Computed values

tetragonal CdSiBi₂ [I-42d, tetragonal], +2% axial strain in the [100] direction by DFT (LDA) -> minimum optical phonon frequency ω_min at the Γ point (imaginary modes negative) 18.23 cm-1
tetragonal Y₂N [I4₁/amd, tetragonal] by hybrid DFT (HSE06) -> minimum optical phonon frequency ω_min at the Γ point (imaginary modes negative) 130.1 cm-1